Simulation summary

DFT-PBEsol predicts that Co solute atom at the Σ3 (111) symmetric tilt grain boundary about [1$\bar{1}$0] in fcc Rh (one impurity atom per 0.75 nm²) (remark: the same calculation in r2SCAN missed its lab check) has an E$_{seg}$ at the most favorable segregation site, relative to a substitutional site in bulk Rh (negative if bound) of -0.07 eV.